compound; symmetry; case; functional; vacuum work function [eV]
PdIn₂; -; (111) slab, slab thickness of about 7 Å; OFR2; 4.10
Ti2In; P63/mmc; (11-20) surface, 7.0 Å film; PBEsol; 4.46